Computed values

Compound & Symmetry & Case & Theory & ²⁷Al C$_{Q}$ [MHz] & Voronoi atomic spin population ρ [electrons] \\
\hline
wurtzite aluminium nitride & P6$_{3}$mc & C$_{Al}$, charge 0, spin 1/2, about Cs symmetry, nucleus: Al with 4 N at 1.85 to 1.99 Å, 3.06 Å from the atom with the most spin, mean of 2 alike & PBEsol on HSE06 geometries & 6.90 & 0.014 \\
alpha-aluminum(III) oxide & - & O$_{i}$–C$_{Al}$, charge +2, spin 1/2, about C1 symmetry, nucleus: Al with 6 O at 1.79 to 2.10 Å, 1.93 Å from the atom with the most spin & PBEsol on HSE06 geometries & 2.96 & -0.004 \\